1. an As vacancy near the interface of Al2O3 on As-terminated In0.5Ga0.5As(001), 6.8 Å into the In0.5Ga0.5As from interface 1, the upper As-terminated (001) face of In0.5Ga0.5As against Al2O3, at a site bonded to 2 Ga + 2 In: HSE06 (remark: one site in one model; one charge is only metastable; this method missed its lab check; includes rebonding) vertical trap level above E_V of In0.5Ga0.5As, charge state +2 → +1 0.17 eV, Franck-Condon relaxation energy in charge state +1 after the vertical transition from +2 0.72 eV, configuration-coordinate difference ΔQ between the +2 and +1 charge states 8.1 amu^½ Å
2. P replacing In near the interface between pseudomorphic In0.5Ga0.5As and the InP(001) substrate, 6.8 Å into the InP from interface 1, at a site bonded to 4 P: HSE06 (remark: one site in one model; one charge is only metastable; this method missed its lab check) vertical trap level above E_V of In0.5Ga0.5As, charge state +1 → 0 0.81 eV, Franck-Condon relaxation energy in charge state 0 after the vertical transition from +1 0.23 eV, vertical trap level above E_V of In0.5Ga0.5As, charge state 0 → +1 0.37 eV, Franck-Condon relaxation energy in charge state +1 after the vertical transition from 0 0.22 eV, configuration-coordinate difference ΔQ between the +1 and 0 charge states 3.9 amu^½ Å